First-principles data

InAs [F-43m, #216], under a constant hydrostatic tension of 2 GPa, in tension along [100], other stresses relaxed, stress and strain counted from the hydrostatic state
functional: r2SCAN meta-GGA
shortest In–As bond length at peak stress among bonds present in the unstrained crystal: 2.92 Å
d_max(In–As) at peak stress over pairs that are neighbors at zero strain: 2.92 Å